## zinc-blende GaAs (space group F-43m), O on As's site next to a vacancy of Ga, charge 0, spin 1, about Cs symmetry, nucleus: As with 3 Ga at 2.44 to 2.47 Å, 3.61 Å from the atom with the most spin
HSE results
quadrupole coupling eQVzz/h of ⁷⁵As: 77.5 MHz
field-gradient asymmetry η: 0.28
net spin on the atom (in its Voronoi cell): 0.373 electrons
net s spin on the atom (in its PAW sphere): 0.026 electrons
net p spin on the atom (in its PAW sphere): 0.185 electrons

## quartz (silicon dioxide) (space group P3_221, No. 154), F at an interstitial site paired with an As-for-Si substitution, charge -1, spin 1/2, about C1 symmetry, nucleus: As with 4 O at 1.77 to 1.86 Å and 1 F at 1.84 Å, part of the defect and with the most spin
DD-PBE0 on HSE06 geometries results
remark: this charge is never the stable one
quadrupole coupling eQVzz/h of ⁷⁵As: -86.1 MHz
net spin on the atom (in its Voronoi cell): 0.444 electrons